DFT results

Hf2ZrSe2S3Te, sheet / PBE / energy of mixing from Hf2ZrS5Te and Hf2ZrSe5Te as such sheets -1.728 meV/atom